amorphous In2O3, O atom (bonded to 4 In at 2.11 to 2.24 Å), defect-free, quenched sample 2 by r²SCAN (remark: such values missed their lab check; a learned potential made the glass) => nuclear quadrupole coupling constant C_Q of ¹⁷O 2.49 MHz, electric field gradient asymmetry parameter 0.40
the reaction AlH2(hfac)* → AlH(hfac)* + H* on Ru(0001), hfac: hexafluoroacetylacetonate by harmonic transition-state theory on optB88-vdW//rev-vdW-DF2 (remark: the same calculation in rev-vdW-DF2 missed its lab check on barriers) => base-10 logarithm of the forward reaction rate constant in s⁻¹ at 200 °C 12.8, base-10 logarithm of the forward reaction rate constant in s⁻¹ at 300 °C 12.8, base-10 logarithm of the forward reaction rate constant in s⁻¹ at 400 °C 12.8, log10 of the reverse rate coefficient in s⁻¹ per surface site at 300 °C, for unit coverages of the reacting species 11.7, base-10 logarithm of the reactive sticking coefficient at 300 °C 0.0
amorphous indium gallium zinc oxide with an atomic ratio of In:Ga:Zn = 3:1:2, In atom (neighbours O at 2.13, 2.13, 2.20 and 2.33 Å; nearest metal Zn at 3.07 Å; 2.05 Å from the defect) with the most spin in its sphere at an O vacancy (charge +1; the missing O was bonded to 3 In; nearest metals In at 2.1 Å, In at 2.3 Å, In at 3.0 Å, Zn at 3.4 Å and Zn at 3.4 Å) by LAK on r2SCAN geometries (remark: a learned potential made the glass; it may ionize in a larger cell; this form is never the stable one in HSE06) => s contribution to the local spin moment in the PAW sphere 0.148 electrons, atomic p spin population (PAW sphere) 0.085 electrons, d contribution to the atomic spin moment inside the PAW sphere -0.004 electrons
amorphous InGaZnO4 generated with a cooling rate of 3 K/ps, Ga atom (bonded to 4 O; 3.61 Å from the defect) at interstitial H (charge +1; as a hydroxyl; nearest metals Zn at 2.4 Å, Zn at 2.5 Å, In at 2.6 Å, Ga at 2.9 Å and In at 3.0 Å) by LAK on r2SCAN geometries (remark: such values missed their lab check; a learned potential made the glass; includes a lasting rearrangement of the glass) => quadrupole interaction constant C_Q of the ⁷¹Ga nucleus 17.9 MHz
germanium-doped InP (F-43m) with a dopant concentration of 6.1×10²⁰ atoms/cm³ (3.12% of the phosphorus replaced), neutral dopants in a periodic supercell, lattice constants fixed at the undoped r2SCAN+rVV10 values, without SOC by TASK on r2SCAN geometries (remark: the same calculation in HSE06 missed its lab check) => optical band gap widening of the undoped host with the same number of holes in the rigid-band model 0.329 eV, optical effective mass of the undoped host at the same hole concentration in the rigid-band approximation 0.497 m₀, unscreened plasma frequency ħω_p (rigid-band model of the undoped host, same hole density) 1.30 eV
Al (Fm-3m), interstitial P by r²SCAN (remark: not checked against measurements; a host atom left its site as it relaxed; may not be converged with the cell's size) => formation energy relative to the most stable P site 1.70 eV
wurtzite GaN (P63mc), Cu on Ga's site, net spin 2 μB at charge 0 and 1 μB at charge -1 by r2SCAN + one-dimensional multiphonon theory with HSE06 coupling (remark: the carrier changes its orbital on the way; from an extrapolated curve; other routes probably dominate; such values missed their lab check badly, and real capture can be far faster) => σn (direct multiphonon, 300 K, q = 0) 6.7e-22 cm², hole trapping cross-section at 300 K, direct multiphonon mechanism, trap charge -1 before capture 1.1e-15 cm²
polar orthorhombic (Pca21) Hf0.5Zr0.5O2 with Sc on 12.5% of the cation sites and compensating vacancies on 3.12% of the O sites, stress-free, one quasi-random Hf14Zr14Sc4O62 cell by r2SCAN+rVV10 => effective coordination number of Sc 6.2, mean bond length around Sc 2.135 angstrom, effective coordination number of Hf 6.6, mean bond length around Hf 2.126 angstrom, effective coordination number of Zr 6.5, mean bond length around Zr 2.138 angstrom
the reaction Co(CO)(NO)* → Co(NO)* + CO* on Co/Si-terminated CoSi(100) by r2SCAN+rVV10//rev-vdW-DF2 (remark: this method puts whole depositions too far uphill; the slab's lower magnetic state isn't used) => reaction energy with each species adsorbed separately 0.08 eV
aqueous reaction H2SO4 + Al(OH)2(OAl(OH)2(H2O))(H2O) → S(O)2(OH)(OAl(OH)2(H2O)) + Al(OH)3(H2O), in pure water, 1 M undissociated molecules, continuum solvation only by LC-ωPBE-D3(BJ)/SMD//B3LYP-D4 (remark: checked against only a few measurements) => Gibbs free energy of reaction at 25 °C -19.3 kJ/mol
wurtzite aluminum nitride, Al vacancy neighboring the N vacancy, q = +1, S = 1/2, approximately C1 symmetry by DD-PBE0 on HSE06 geometries => spin population summed over all Al atoms 0.01 electrons, spin population summed over all N atoms 0.99 electrons
N on O's site in amorphous In-Zn oxide (In:Zn = 1:3), at an O site originally bonded to Zn at 1.98 Å, Zn at 2.03 Å, Zn at 2.04 Å, In at 2.06 Å by r²SCAN (remark: a learned potential made the glass; not checked against measurements, and a related check on crystals missed; a single hole may be bound too weakly; one site in one model) => effective U parameter (correlation energy) 0.28 eV